First-principles data

| Crystal | Space group | Case | Functional | Energy relative to the unstrained cell [meV/atom] | Uniaxial stress, positive in tension [GPa] |
|---|---|---|---|---|---|
| monoclinic InAl4As2Sb3 | Cm | under uniaxial strain of +2% in the [010] direction | PET-OMAD-S+D3(BJ) (machine-learned potential) | 2.332 | 1.418 |
| tetragonal HfTiCu | I4mm | under uniaxial strain of -1.5% in the [100] direction | PET-OMat-S (machine-learned potential) | 1.638 | -2.019 |